First-principles data

Experiment gives GeTe (amorphous) an optical gap of 0.7 eV (298 K, Tauc gap). When cubic GeTe (space group Fm-3m) is calculated with LDA+SOC, the theoretical bandgap is 0.21 eV.